We ran r²SCAN+rVV10 on a surface O atom (bonded to Ga and In, and to Zn of the adsorbate; 1.0 Å below the adsorbate-free surface's top heavy atom; one of 2 alike) beside reacted ZnEt2 (split into C2H5Zn (on O) and C2H5 (on In)) on bare amorphous InGaZnO4 substrate (adsorbed at a surface density of 0.86 × 10¹⁴ per cm²) (remark: one small patch, and a learned potential made the glass; other products may be lower) and found that its oxygen–gallium bond length is 1.79 Å, its oxygen–indium bond length is 2.10 Å and its O(surface)-Zn(adsorbate) bond distance is 2.00 Å.